DFT results

formula & symmetry & system & theory & remark & result \\
\hline
zinc telluride & F-43m & C replacing Te, charge -2, no free-carrier scattering, 1e20 defects/cm³ & r2SCAN + T-matrix and Boltzmann transport & this method missed its lab check on dopants that give free carriers; the defect's scattering is probably a little low & phonon thermal conductivity k$_{ph}$ at 300 K for a Casimir length of 20 nm 2.27 W/m·K; phonon thermal conductivity k$_{ph}$ at 300 K for a Casimir length of 100 nm 4.44 W/m·K; phonon thermal conductivity k$_{ph}$ at 300 K for a Casimir length of 1000 nm 8.56 W/m·K \\
cubic indium(III) oxide & - & P replacing O, charge +3, P relaxed off the site, like an interstitial beside a vacancy, no free-carrier scattering, 1e20 defects/cm³ & r2SCAN + T-matrix and Boltzmann transport & this method missed its lab check on dopants that give free carriers & lattice thermal conductivity at 300 K with defect scattering from the mass difference only 13.4 W/m·K \\
3C-silicon carbide & - & Mg replacing C, neutral, Mg relaxed off the site, like an interstitial beside a vacancy & HSE06 (partly with r2SCAN force constants) + T-matrix and Boltzmann transport & the same calculation in r2SCAN missed its lab check; may not be converged in the phonon mesh; from a small supercell, whose images affect the defect strongly & 300 K lattice thermal conductivity at a defect density of 1E17 cm-3 538 W/m·K; κ$_{L}$ at 300 K with 1 × 10¹⁸ defects/cm³ 510 W/m·K; lattice thermal conductivity at 300 K for a defect concentration of 1 × 10¹⁹ cm⁻³ 377 W/m·K; 300 K lattice thermal conductivity at a defect density of 1E20 cm-3 185 W/m·K \\
zinc-blende gallium(III) arsenide & - & Zr replacing Ga, neutral, 1 unpaired electron & HSE06 (partly with r2SCAN force constants) + T-matrix and Boltzmann transport & the same calculation in r2SCAN missed its lab check; leaves out scattering by the defect's spin or reorientation; from a small supercell, whose images affect the defect strongly & 300 K lattice thermal conductivity at a defect density of 1E17 cm-3 45.9 W/m·K; κ$_{L}$ at 300 K with 1 × 10¹⁸ defects/cm³ 43.8 W/m·K; lattice thermal conductivity at 300 K for a defect concentration of 1 × 10¹⁹ cm⁻³ 35.4 W/m·K; 300 K lattice thermal conductivity at a defect density of 1E20 cm-3 20.4 W/m·K; phonon thermal conductivity at 300 K and a defect density of 1 × 10²¹ cm⁻³ 7.97 W/m·K \\
wurtzite aluminum nitride & P6$_{3}$mc & Pd replacing Al, charge -3, no free-carrier scattering, 1e20 defects/cm³, averaged over directions & HSE06 (partly with r2SCAN force constants) + T-matrix and Boltzmann transport & the same calculation in r2SCAN missed its lab check on dopants that give free carriers; the defect's scattering is probably a little low; from a small supercell, whose images affect the defect strongly; rough, as an atom is too loosely held to be harmonic & κ$_{lat}$ at 300 K with the defect modeled as a pure force-constant perturbation 128 W/m·K \\
monoclinic gallium(III) oxide & - & Pb replacing Ga, octahedral Ga site, charge +1, no free-carrier scattering, 1e20 defects/cm³, averaged over directions & r2SCAN + T-matrix and Boltzmann transport & this method missed its lab check on dopants that give free carriers; the defect's scattering is probably a little low & phonon thermal conductivity k$_{ph}$ at 300 K for a Casimir length of 20 nm 5.27 W/m·K; phonon thermal conductivity k$_{ph}$ at 300 K for a Casimir length of 100 nm 7.87 W/m·K; phonon thermal conductivity k$_{ph}$ at 300 K for a Casimir length of 1000 nm 11.4 W/m·K \\
cubic aluminium phosphide & - & Cr replacing Al, charge +1, 2 unpaired electrons, no free-carrier scattering, 1e20 defects/cm³ & PBEsol (partly with r2SCAN force constants) + T-matrix and Boltzmann transport & the same calculation in r2SCAN missed its lab check on dopants that give free carriers; leaves out scattering by the defect's spin or reorientation & lattice thermal conductivity at 300 K with defect scattering from the mass difference only 65.9 W/m·K \\
beta-silicon nitride & - & vanadium replacing Si, charge +1, no free-carrier scattering, 1e20 defects/cm³, averaged over directions & r2SCAN + T-matrix and Boltzmann transport & this method missed its lab check on dopants that give free carriers; the defect's scattering is probably a little low; this method makes the pure crystal's conductivity far too high & κ$_{lat}$ at 300 K with the defect modeled as a pure force-constant perturbation 151 W/m·K \\
indium gallium zinc oxide & R3m & H in an interstitial position, ordered model, charge +1, no free-carrier scattering, 1e20 defects/cm³ & r2SCAN + T-matrix and Boltzmann transport & this method missed its lab check on dopants that give free carriers; the defect's scattering is probably a little low; the real, disordered material conducts heat much less well; rough, as an atom is too loosely held to be harmonic & κ$_{ph}$(300 K) along c 13.6 W/m·K \\
diamond-cubic germanium & Fd-3m & Na substitutional, charge -3, Na relaxed off the site, like an interstitial beside a vacancy, no free-carrier scattering, 1e20 defects/cm³ & r2SCAN + T-matrix and Boltzmann transport & this method missed its lab check on dopants that give free carriers; rough, as an atom is too loosely held to be harmonic & lattice thermal conductivity at 300 K with defect scattering from the mass difference only 53.7 W/m·K; κ$_{lat}$ at 300 K with the defect modeled as a pure force-constant perturbation 23.6 W/m·K \\
hexagonal indium(III) nitride & - & Hf replacing In, charge +1, no free-carrier scattering, 1e20 defects/cm³, averaged over directions & PBEsol (partly with r2SCAN force constants) + T-matrix and Boltzmann transport & the same calculation in r2SCAN missed its lab check on dopants that give free carriers; the defect's scattering is probably a little low; the host's gap nearly or wholly closes in this functional & phonon thermal conductivity k$_{ph}$ at 300 K for a Casimir length of 20 nm 11.3 W/m·K; phonon thermal conductivity k$_{ph}$ at 300 K for a Casimir length of 100 nm 29.7 W/m·K; phonon thermal conductivity k$_{ph}$ at 300 K for a Casimir length of 1000 nm 61.3 W/m·K \\
baddeleyite-type hafnia & - & Co replacing Hf, charge -2, 3 unpaired electrons, no free-carrier scattering, 1e20 defects/cm³, axes a < b < c & r2SCAN + T-matrix and Boltzmann transport & this method missed its lab check on dopants that give free carriers; the defect's scattering is probably a little low; leaves out scattering by the defect's spin or reorientation; the host's anharmonic force constants fit less well than usual & lattice thermal conductivity along the a axis at 300 K 11.3 W/m·K; phonon thermal conductivity in the b direction at 300 K 12.5 W/m·K; κ$_{lat}$ normal to the ab plane at 300 K 9.78 W/m·K \\
zinc-blende indium(III) phosphide & F-43m & K replacing In, charge -2, K relaxed off the site, no free-carrier scattering, 1e20 defects/cm³ & PBEsol (partly with r2SCAN force constants) + T-matrix and Boltzmann transport & the same calculation in r2SCAN missed its lab check on dopants that give free carriers; the defect's scattering is probably a little low & phonon thermal conductivity k$_{ph}$ at 300 K for a Casimir length of 20 nm 2.81 W/m·K; phonon thermal conductivity k$_{ph}$ at 300 K for a Casimir length of 100 nm 4.69 W/m·K; phonon thermal conductivity k$_{ph}$ at 300 K for a Casimir length of 1000 nm 7.29 W/m·K \\
alpha-gallium(III) nitride & - & Cu replacing Ga, neutral, 2 unpaired electrons, 1e20 defects/cm³ & r2SCAN + T-matrix and Boltzmann transport & this method missed its lab check; leaves out scattering by the defect's spin or reorientation; rough, as its electronic state depends on the k-points & κ$_{lat}$ perpendicular to c at 300 K 114 W/m·K; κ$_{ph}$(300 K) along c 125 W/m·K \\